* LaIr2B2C in I4/mmm: PBE calculated VBM–CBM gap 0.00 eV
* Rb5Fe3Cl12 in Fmm2, No. 42: r2SCAN+U+rVV10 maximum atomic magnetic moment μ_max 4.01 μ_B, μ_0M_s 0.00 T, lowest energy among non-FM spin configurations, referenced to FM -89 meV per magnetic atom
* CsAsSO6 in P21/m, No. 11: r2SCAN+rVV10 mean atomic volume 15.3 Å^3/atom
* thorium orthogermanate in I41/amd, No. 141, start: r²SCAN: G0W0@r2SCAN lowest direct r2SCAN+G0W0 bandgap 6.82 eV, smallest vertical gap minus band gap by single-shot GW on r2SCAN orbitals 0.15 eV
* Rb2HgNiF6 in Fm-3m, No. 225, transition: Néel: r2SCAN+U fit to orders, mean field T_N^MF (total-energy mapping) 24 K
* TiCrMn in P4122: PBE mean atomic volume 13.0 Å^3/atom
* Rb2BaOsO6 in R-3, No. 148: HSE06 calculated direct band gap 2.23 eV
* WMoF6 in P4/mmm, No. 123, transition: Néel: r2SCAN+U fit to orders θCW (fit to energies of magnetic configurations) -397 K, magnon bandwidth W from a fit to the energies of magnetic configurations 82 meV, magnon speed from a fit to the energies of magnetic configurations 25.0 km s⁻¹